Simulation summary

We ran transition-state theory on optB88-vdW//r2SCAN+rVV10 on the reaction BuNH2 → C4H11N* (in which the surface's N-Si bond parts; BuNH2 = butylamine) on a-Si3N4 with 4.3 NH2/nm² and 4.3 NH/nm² (at a gas pressure of 10 Pa, in a 1.16 nm² simulation cell) (remark: r2SCAN+rVV10 missed its lab check on sticking probabilities; its edge-sharing tetrahedra may be unusually reactive; one patch of a glass that a learned potential made; other bonds change too; the product can fall back, so it assumes a further step that takes 1 s; the slab has a lower form) and found that its log10 of the net rate per site in s⁻¹, ignoring competing reactions (150 °C) is -2.9, its log10 of the net rate per site in s⁻¹, ignoring competing reactions (250 °C) is -2.5, its log10 of the net rate per site in s⁻¹, ignoring competing reactions (350 °C) is -3.2 and its log10 of the net rate per site in s⁻¹, ignoring competing reactions (450 °C) is -4.7.
When the reaction Al(iBu)3 → Al(iBu)2* + iBu* (Al(iBu)3 = triisobutylaluminium) on Mo (110), bare (at a gas pressure of 10 Pa, in a 1.54 nm² simulation cell) is calculated with transition-state theory on rev-vdW-DF2//r2SCAN+rVV10 (remark: this method missed its lab check on sticking probabilities), the log10 of the net rate per site in s⁻¹, ignoring competing reactions (150 °C) is 4.3, the log10 of the net rate per site in s⁻¹, ignoring competing reactions (250 °C) is 4.2, the log10 of the net rate per site in s⁻¹, ignoring competing reactions (350 °C) is 4.2 and the log10 of the net rate per site in s⁻¹, ignoring competing reactions (450 °C) is 4.1.
We ran transition-state theory on r2SCAN+rVV10 on the reaction O-H* + AsH3 → O-AsH2* + H2 on amorphous HfO2 surface with an OH density of 6.7 nm⁻² (at a gas pressure of 10 Pa, in a 1.19 nm² simulation cell) (remark: this method missed its lab check on sticking probabilities; a lower path may exist; one patch of a glass that a learned potential made; with estimated vibrations) and found that its log10 of the net rate per site in s⁻¹, ignoring competing reactions (150 °C) is -20.9, its log10 of the net rate per site in s⁻¹, ignoring competing reactions (250 °C) is -16.7, its log10 of the net rate per site in s⁻¹, ignoring competing reactions (350 °C) is -13.8 and its log10 of the net rate per site in s⁻¹, ignoring competing reactions (450 °C) is -11.7.
We ran transition-state theory on rev-vdW-DF2//r2SCAN+rVV10 on the reaction O-H* + Ru(tmm)(CO)3 → O-Ru(CO)3(tmm·H)* (Ru(tmm)(CO)3 = tricarbonyl(trimethylenemethane)ruthenium) on amorphous TiO2 surface with an OH density of 4.1 nm⁻² (at a gas pressure of 10 Pa, in a 1.46 nm² simulation cell) (remark: this method missed its lab check on sticking probabilities; one patch of a glass that a learned potential made; the product can fall back, so it assumes a further step that takes 1 s) and found that its log10 of the net rate per site in s⁻¹, ignoring competing reactions (150 °C) is -5.7, its log10 of the net rate per site in s⁻¹, ignoring competing reactions (250 °C) is -5.3, its log10 of the net rate per site in s⁻¹, ignoring competing reactions (350 °C) is -6.6 and its log10 of the net rate per site in s⁻¹, ignoring competing reactions (450 °C) is -7.6.
We ran transition-state theory on HSE06-D3(BJ)//r2SCAN+rVV10 on the reaction [C2H3O2]* + Hf(MeCp)2Me(OMe) → Me* + [C2H3O2]Hf(MeCp)2(OMe) (Hf(MeCp)2Me(OMe) = methoxo(methyl)bis(methylcyclopentadienyl)hafnium) at a full inhibitor layer of acetic acid (bound by AcOH + OH* → C2H3O2* + H2O; 3.4 per nm²), less one molecule per cell, on amorphous SiO2 surface with an OH density of 4.1 nm⁻² (at a gas pressure of 10 Pa, in a 1.45 nm² simulation cell) (remark: not checked against measurements; an unconfirmed saddle; one patch of a glass that a learned potential made; the separated products may be too high; the slab has a lower form; with estimated vibrations) and found that its log10 of the net rate per site in s⁻¹, ignoring competing reactions (150 °C) is -15.8, its log10 of the net rate per site in s⁻¹, ignoring competing reactions (250 °C) is -13.2 and its log10 of the net rate per site in s⁻¹, ignoring competing reactions (350 °C) is -11.4.
When the reaction HfCl4 → HfCl3* + Cl* at a full inhibitor layer of 3-hexyne (bound by hexyne → C6H9* + ½ H2; 3.4 per nm²), less one molecule per cell, on bare Co(0001) (1.47 nm² cell, gas at 10 Pa) is calculated with transition-state theory on r2SCAN+rVV10 (remark: not checked against measurements; from a constrained structure, not a true saddle; the product can fall back, so it assumes a further step that takes 1 s; the top may be a constrained point on the way into the layer; with estimated vibrations), the log10 of the net rate per site in s⁻¹, ignoring competing reactions (150 °C) is -2.9, the log10 of the net rate per site in s⁻¹, ignoring competing reactions (250 °C) is -4.8 and the log10 of the net rate per site in s⁻¹, ignoring competing reactions (350 °C) is -6.0.
We ran transition-state theory on optB88-vdW//r2SCAN+rVV10 on the reaction Hf(NMe2)4 → C8H23HfN4* + H* (by C-H scission; Hf(NMe2)4 = tetrakis(dimethylamido)hafnium) at a full inhibitor layer of bis(dimethylamino)dimethylsilane (bound by SiMe2(NMe2)2 → SiC6H17N2* + ½ H2; 1.9 per nm²), less one molecule per cell, on Ru (0001), bare (at a gas pressure of 10 Pa, in a 1.57 nm² simulation cell) (remark: not checked against measurements; an unconfirmed saddle; assumes that the H is carried off; with estimated vibrations) and found that its log10 of the net rate per site in s⁻¹, ignoring competing reactions (150 °C) is -0.6, its log10 of the net rate per site in s⁻¹, ignoring competing reactions (250 °C) is -1.6 and its log10 of the net rate per site in s⁻¹, ignoring competing reactions (350 °C) is -2.4.
We ran transition-state theory on rev-vdW-DF2//r2SCAN+rVV10 on the reaction O-H* + HfCp2Me2 → O-Hf(C5H5)2Me* + CH4 (HfCp2Me2 = bis(cyclopentadienyl)dimethylhafnium) on Cu2O(100) with 5.6 bridging OH per nm² (a model of copper's native oxide) (1.43 nm² cell, gas at 10 Pa) (remark: this method missed its lab check on sticking probabilities) and found that its log10 of the net rate per site in s⁻¹, ignoring competing reactions (150 °C) is 0.7, its log10 of the net rate per site in s⁻¹, ignoring competing reactions (250 °C) is 0.1, its log10 of the net rate per site in s⁻¹, ignoring competing reactions (350 °C) is -0.3 and its log10 of the net rate per site in s⁻¹, ignoring competing reactions (450 °C) is -0.6.